First-principles data

r2SCAN meta-GGA gives Cu$_{4}$Zn$_{4}$Sc$_{2}$S$_{9}$ (#156) a net magnetization of 0.00 μ_B/atom. r2SCAN meta-GGA gives NaCu3Ge2O6 (C2/m) a net magnetization of 0.00 μ_B/atom. r2SCAN meta-GGA predicts that Pt3Cu2Ga (C2/m) has a net magnetization of 0.00 μ_B/atom. r2SCAN meta-GGA predicts that Tb$_{5}$Ni$_{2}$Te$_{2}$ (#63) (remark: 4f moments left out; the magnetic order is undecided) has a net magnetization of 0.05 μ_B/atom. vdW-DF-cx predicts that CaIn$_{2}$O$_{2}$Cl$_{4}$ (#12) has a net magnetization of 0.00 μ_B/atom. r2SCAN+rVV10 predicts that CaPb(OH)$_{4}$ (#10) has a net magnetization of 0.00 μ_B/atom. DFT (PBE) gives La$_{2}$ScAg (#225) a net magnetization of 0.00 μ_B/atom. r2SCAN+rVV10 gives CaCuSb (#194) a net magnetization of 0.00 μ_B/atom. r2SCAN meta-GGA predicts that NaTl2YCl6 (I4/m) has a net magnetization of 0.00 μ_B/atom. r2SCAN meta-GGA gives MgPdCl$_{4}$ (#2) a net magnetization of 0.00 μ_B/atom. r2SCAN meta-GGA gives Pt4SiP7 (R3) a net magnetization of 0.00 μ_B/atom. r2SCAN meta-GGA predicts that ScAuSi (P-6m2) has a net magnetization of 0.00 μ_B/atom. r2SCAN meta-GGA gives NiZnSb$_{2}$ (#164) a net magnetization of 0.00 μ_B/atom. optB86b-vdW gives Dy2CBr2 (R-3m) (remark: 4f moments left out) a net magnetization of 0.00 μ_B/atom. r2SCAN+rVV10 predicts that Li3HoCl6 (lithium holmium chloride) (#150) (remark: 4f moments left out) has a net magnetization of 0.00 μ_B/atom. DFT (PBE) predicts that KTl$_{3}$O$_{2}$F$_{4}$ (#26) has a net magnetization of 0.00 μ_B/atom. r2SCAN meta-GGA predicts that ordered TcAlGe$_{0.5}$Si$_{0.5}$ (#99) has a net magnetization of 0.00 μ_B/atom. r2SCAN meta-GGA predicts that Ca$_{2}$PbBi$_{2}$O$_{9}$ (#148) has a net magnetization of 0.00 μ_B/atom. r2SCAN meta-GGA predicts that GaHf$_{11}$N$_{12}$ (#187) has a net magnetization of 0.00 μ_B/atom. r2SCAN meta-GGA gives RbKBi2O6 (R3) a net magnetization of 0.00 μ_B/atom. HSE06+D3 predicts that AlOBr (aluminium oxybromide) (#59) has a net magnetization of 0.00 μ_B/atom. r2SCAN meta-GGA predicts that RbCdZrF$_{7}$ (#63) has a net magnetization of 0.00 μ_B/atom. r2SCAN meta-GGA gives ThRhAs (#194) a net magnetization of 0.00 μ_B/atom. r2SCAN meta-GGA gives CeRu2C2 (cerium ruthenium carbide) (#70) a net magnetization of 0.00 μ_B/atom.